cubic ordered Si0.5Sn0.5 (space group Fm-3m) | revPBE | N(EF): 0.553 states/eV per atom | ⟨vF⟩: 12.75 10⁵ m/s
hexagonal MoReTe4 (molybdenum rhenium telluride) (space group P-6m2) | DFT (PBE) (remark: doubtful: the k-mesh, or the interpolation on it, may be too coarse) | N(EF): 0.615 states/eV per atom | spin polarization near the Fermi level: 36.61 %
WVS2Te2 (space group P3m1) | r2SCAN+rVV10 | N(EF): 0.193 states/eV per atom | spin polarization near the Fermi level: -50.26 % | maximum site-projected spin moment: 0.935 μ_B
cubic NiRhZnSi (nickel rhodium zinc silicide) (space group F-43m), under 6 GPa pressure | PBE+SOC | N(EF): 0.512 states/eV per atom | ⟨vF⟩: 6.371 10⁵ m/s